PBEsol ΔSCF on r²SCAN+rVV10 geometries predicts that a surface Hf atom (bonded to 5 O, and to 2 F of the adsorbate; 1.3 Å below the adsorbate-free surface's top heavy atom) beside reacted ClF3 (split into ClF (on O) and 2 × F (on Hf)) on clean (-111)-oriented monoclinic HfO2 surface (surface coverage 0.76 nm⁻²) (remark: its lab check passed, but had no case like this; other products may be lower; less sure for a transition metal in a compound) has a ΔBE(Hf 4f7/2) vs. the substrate peak of 0.26 eV.